low-density a-InGaZnO4 model with ρ = 5.24 g·cm⁻³, O atom (bonded to 1 Ga and 2 Zn; 3.11 Å from the defect) at an O vacancy holding one H (charge +1; as H on metal; the missing O was bonded to 1 In, 2 Ga and 1 Zn; nearest metals Ga at 2.0 Å, Ga at 2.0 Å, Zn at 2.1 Å, In at 2.4 Å and Zn at 3.7 Å) by r2SCAN meta-GGA (remark: not checked against measurements; a learned potential made the glass; the structure isn't a minimum in HSE06; without the cell's charged background, about 0.2 eV higher per unit of positive charge; with the core hole its sign may differ) => initial-state ΔBE(O 1s) vs. the O mean in the defect-free film 0.24 eV, initial-state contribution to the O 1s binding energy shift, referenced to the same atom with no defect present 0.17 eV
amorphous In-Ga-O with In:Ga = 1:1, O atom (bonded to 2 In and 1 Ga; 2.73 Å from the defect) at interstitial H (charge -1; as H on metal; nearest metals In at 1.8 Å, Ga at 2.1 Å, In at 2.3 Å, Ga at 3.3 Å and In at 3.4 Å) by r2SCAN meta-GGA (remark: not checked against measurements; a learned potential made the glass; usually not the lowest form at this charge; without the cell's charged background, about 0.2 eV higher per unit of positive charge; with the core hole its sign may differ) => initial-state ΔBE(O 1s) vs. the O mean in the defect-free film -0.30 eV, initial-state contribution to the O 1s binding energy shift, referenced to the same atom with no defect present -0.13 eV